{"compound": "cubic aluminum arsenide", "space_group": "No. 216", "system": "Be on Al's site at the Al core of the perfect 60° dislocation, Burgers vector 1/2⟨110⟩, line along ⟨110⟩, glide plane (111), core structure: glide set, with a 5/7 ring and a single period, one defect per 16.1 Å of line", "method": "dielectric-dependent r²SCAN hybrid on r²SCAN geometries", "remark": "the same calculation in r2SCAN missed its lab check in Si; includes the potential of a charged line, which depends on the cell", "binding energy to the dislocation in charge state -1 (positive = attractive) [eV]": 0.51}
{"compound": "fluorinated wurtzite ZnO(10-10), with 11.9 F per nm²", "system": "F atom (bonded to Mo, and to 2 Zn of the surface) of intact adsorbed MoF6, coverage 0.75 per nm²", "method": "PBEsol ΔSCF on r²SCAN+rVV10 geometries", "remark": "not checked against measurements; the surface is metastable, as it has a lower form; partly dissociated, with a bond stretched by over 18%; at best metastable, as a reacted form is lower; a bond of the surface opens", "F 1s binding energy shift relative to F bonded to Mo in gas-phase MoF6 [eV]": -1.10}